DFT results

* MoSi2 (I4/mmm), molybdenum vacancy defect: PBEsol + dilute-defect thermodynamics with r²SCAN vibrations (remark: the same calculation in r2SCAN missed its lab check on diffusion in compounds; may not be converged with the cell's size) log₁₀ of the thermal-equilibrium defect concentration per lattice site at 400 °C at exact stoichiometry -17.1, log10 ceq (per lattice site) at 400 °C, Mo-rich by 0.2 at.% -37.3, log10 ceq (per lattice site) at 400 °C, Si-rich by 0.2 at.% -2.6
* Ni2Si (Pnma), nickel self-interstitial, Ni-Ni dumbbell on the Ni site, approximately along ⟨010⟩: RPBE + dilute-defect thermodynamics with r²SCAN vibrations (remark: not checked against measurements) log₁₀ of the thermal-equilibrium defect concentration per lattice site at 400 °C at exact stoichiometry -20.1, log10 ceq (per lattice site) at 400 °C, Ni-rich by 0.2 at.% -18.8, log10 ceq (per lattice site) at 400 °C, Si-rich by 0.2 at.% -24.0